DFT results

Crystal, Case, Method, Remark, Result
amorphous SiO2 with 4.1 OH per nm², "reaction O-H* + Hf(OiPr)4 → O-Hf(OiPr)3* + iPrOH (Hf(OiPr)4 = tetraisopropoxohafnium) at a full inhibitor layer of (dimethylamino)trimethylsilane (bound by SiMe3(NMe2) + H* → SiC3H9* + C2H7N; 2.8 per nm²), less one molecule per cell,, 1.45 nm² cell", rev-vdW-DF2//r²SCAN+rVV10, "not checked against measurements; crowded by its periodic images; from a constrained structure, not a true saddle; one patch of a glass that a learned potential made; the slab has a lower form", activation barrier from the adsorbed state 0.32 eV
otherwise Cl-covered Si(001) with a (2×1) reconstruction, "reaction H2Se(g) → SeH* + H* (dissociative adsorption) at the two atoms of one dimer (bare Si and bare Si), 2.36 nm² cell", HSE06-D3(BJ)//r²SCAN+rVV10 with a ωB97M-V cluster correction, r2SCAN+rVV10 missed its lab check on barriers, activation energy from the adsorbed state 0.33 eV; TS energy vs. separated reactants -0.94 eV; ΔE‡_rev 2.04 eV